{"compound": "cubic Cu", "space_group": "Fm-3m, No. 225", "system": "unsupported 1.14-nm-thick nanosheet with (110) faces, made, 9 atomic layers, with 5.5 O atoms/nm² adsorbed in an ordered layer on the top face", "method": "RPBE on rescaled r2SCAN geometries", "remark": "not checked against measurements", "E_ads per O atom (vs. ½ O2, negative = exothermic, ZPE excluded) [eV]": -1.26}
{"compound": "CuAl2", "space_group": "I4/mcm", "system": "free-standing 3.11 nm thick (110) film, 29 atomic layers, both faces Al-terminated and cut 1.35 Å above the next Al layer, with 4.9 O atoms/nm² adsorbed in an ordered layer on the top face", "method": "r2SCAN meta-GGA", "remark": "not checked against measurements", "E_ads per O atom (vs. ½ O2, negative = exothermic, ZPE excluded) [eV]": -4.38}